monoclinic copper difluoride [No. 14], (001) surface plane, 4.7 Å thick film
functional: PBE
surface energy: 0.59 J/m2

Bi₂Sb₂S₃TeSe₂ [No. 8]
functional: LDA
remark: doubtful: the gap is so narrow that the bands may be inverted
electron effective mass: 0.13 m_e

InSc₅N₆ [No. 12], (100) surface plane, 9.6 Å thick film
functional: HSE03
calculated band gap: 1.38 eV

B₂NP [No. 156]
functional: PBE
formation energy: -0.25 eV/atom

CuSnO₂ [No. 99]
functional: PBE+D3(BJ)
volume: 15.3 Å³/atom

BiBaNa [No. 157], Naᵢ (q = 0) center, periodic cell with 27 atoms
functional: PBEsol
calculated gap between filled and empty levels: 0.000 eV
calculated widest gap near the Fermi level: 0.238 eV

W₃SeS₅, 2D sheet
functional: PET-OMat-S (machine-learned potential)
highest zone-centre vibration of the computed cell: 417.0 cm⁻¹

Al₂GaPAs₂ [No. 44], (010) surface plane, 18.0 Å thick film
functional: HSE06@PBE
electron affinity: 3.98 eV